Q: What does r²SCAN give for an extra O atom in amorphous Al60Ti40 (mean over cells, at the highest saddle of the easiest endless path) (remark: a learned potential made the glass)?
A: The distance from O to the nearest host atom is 1.85 Å and the coordination number of O is 4.

Q: What does r²SCAN give for an additional O atom in a-W<sub>2</sub>N (mean over cells, at the highest saddle of the easiest endless path) (remark: a learned potential made the glass)?
A: The distance from O to the nearest host atom is 1.94 Å and the coordination number of O is 3.3.

Q: What does r²SCAN give for an additional O atom in a-Ti<sub>35</sub>Al<sub>15</sub>N<sub>50</sub> (mean over cells, at the most stable site) (remark: a most stable site has a host atom moved to another place, and a lower one may have been missed; a learned potential made the glass)?
A: The distance from O to the nearest host atom is 1.80 Å and the coordination number of O is 4.

Task: estimate the r²SCAN result for an additional O atom in a-Ru<sub>70</sub>Ta<sub>30</sub> (mean over cells, at the highest saddle of the easiest endless path) (remark: a learned potential made the glass).
Answer: distance from O to the nearest host atom 1.98 Å and coordination number of O 4